According to harmonic transition-state theory on optB88-vdW//rev-vdW-DF2, CH3OH* → CH2OH* + H* on Mo(321) already carrying 2.7 × 10¹⁴ CH2CHCH2/cm² (surface cell area 1.11 nm²) (remark: the same calculation in rev-vdW-DF2 missed its lab check on clean surfaces' barriers; the layer rearranges into a higher form than its reference, and a lower one may exist) has a log10 of the forward rate coefficient in s⁻¹ at 200 °C of 5.2, a log10 of the forward rate coefficient in s⁻¹ at 300 °C of 6.5, a log10 of the forward rate coefficient in s⁻¹ at 400 °C of 7.4 and a common logarithm of the rate constant of the back reaction in s⁻¹ per site, at 300 °C and unit coverages of 1.3. At the harmonic transition-state theory on optB88-vdW//rev-vdW-DF2 level, the reaction CH3OH* → CH3* + OH* on Ir(111) precovered with 9.7 O per nm² (1.03 nm² cell) (remark: the same calculation in rev-vdW-DF2 missed its lab check on clean surfaces' barriers; the layer rearranges into a higher form than its reference, and a lower one may exist; the barrier may be too high, as the path starts above the reactants' lowest state; the search may have missed a lower arrangement of the layer) shows a log10 of the forward rate coefficient in s⁻¹ at 200 °C of -10.2, a log10 of the forward rate coefficient in s⁻¹ at 300 °C of -6.1, a log10 of the forward rate coefficient in s⁻¹ at 400 °C of -3.2 and a common logarithm of the rate constant of the back reaction in s⁻¹ per site, at 300 °C and unit coverages of -0.7. At the harmonic transition-state theory on RPBE//rev-vdW-DF2 level, the reaction Ru(acac)2(CO)2* → Ru(acac)2(CO)* + CO* on Ru(10-15) precovered with 5.9 NH per nm² (1.69 nm² cell, acac: acetylacetonate) (remark: the layer rearranges into a higher form than its reference, and a lower one may exist; the search may have missed a lower arrangement of the layer; the barrier may be far too high, as the top wasn't joined to the reactant; no saddle, as the path falls straight to the products; may be too fast, as any rise to the separated fragments isn't counted; the reactant is unbound in this method, so this means little) shows a log10 of the forward rate coefficient in s⁻¹ at 200 °C of 2.1, a log10 of the forward rate coefficient in s⁻¹ at 300 °C of 3.7 and a log10 of the forward rate coefficient in s⁻¹ at 400 °C of 4.8. According to harmonic transition-state theory on RPBE//rev-vdW-DF2, the reaction Rh(C2H4)(acac)* → Rh(C2H4)* + acac* on Rh(100) (acac: acetylacetonate) has a log10 of the forward rate coefficient in s⁻¹ at 200 °C of 7.8, a log10 of the forward rate coefficient in s⁻¹ at 300 °C of 8.7, a log10 of the forward rate coefficient in s⁻¹ at 400 °C of 9.3 and a common logarithm of the rate constant of the back reaction in s⁻¹ per site, at 300 °C and unit coverages of 7.9.